Compound; Symmetry; Case; Method; Result
trigonal HgCd3S2Se2; P3m1; under biaxial strain of +1% in the (0001) plane; Stillinger-Weber (force field); volume 26.6 A^3/atom
trigonal AlBNP; P3m1; -; HSE06; calculated direct gap Eg,dir 2.235 eV